Calculated properties

GFN1-xTB (tight binding) predicts that tetragonal AlIn₄P₅ in I4̄m2 has an average volume per atom of 25 Å³/atom.
HSE06 gives tetragonal Au₈Mo in I4/mmm a DOS within ~0.2 eV of EF of 0.288 states/eV per atom, a near-EF spin polarization of -6.32 % and a maximum site-projected spin moment of 3.128 μB.
PBEsol predicts that monoclinic YAsS₂ in Cm has a lowest ω_opt(Γ) (< 0 if imaginary) of 59.66 cm^-1.
PBE0+SOC predicts that tetragonal BeBa₃N₂O in P4/mmm has a theoretical minimum direct band gap of 2.086 eV.
optB86b-vdW predicts that tetragonal Sc₂Sb in P4/nmm has a theoretical Eg of 0.0 eV.
r2SCAN+D3(BJ) predicts that orthorhombic In₄SOTe₄ in Imm2 has an average volume per atom of 40 Å³/atom.
HSE06 predicts that tetragonal AlScCuAgS₄ in I4̄ has a theoretical Eg of 2.8 eV.
PBEsol predicts that CsIrSe2 in R-3m has an average volume per atom of 25 Å³/atom.
r2SCAN predicts that rhombohedral AlCu₂Ba in R3̄m has an average volume per atom of 23 Å³/atom.
OFR2 gives tetragonal CoScC₂ in P4/nmm a DOS within ~0.2 eV of EF of 0.150 states/eV per atom.
SCAN predicts that L12 Co₃V has a formation energy per atom of -0.1 eV atom⁻¹.
r2SCAN predicts that tetragonal Ni₃Zr₈Ge in P422 (remark: without LO-TO splitting) has a highest Γ-point phonon frequency of 228 cm^-1.
rVV10 predicts that tetragonal UNI in P4/nmm (remark: without LO-TO splitting) has a highest Γ-point phonon frequency of 491 cm^-1.
r2SCAN+D3(BJ) gives tetragonal SeO₂ (selenium dioxide) in P4₂/mbc (ε_biax = -1% in the (001) plane) (remark: without LO-TO splitting) a highest Γ-point phonon frequency of 944 cm^-1.
HSE06 gives 1T-silicon ditelluride (+2.4% biaxial strain in (0001), no Poisson relaxation) a theoretical Eg of 0.0 eV.
PET-OMat-S (machine-learned potential) gives Ni2AuIn in P4/mmm a formation energy per atom of -0.1 eV atom⁻¹.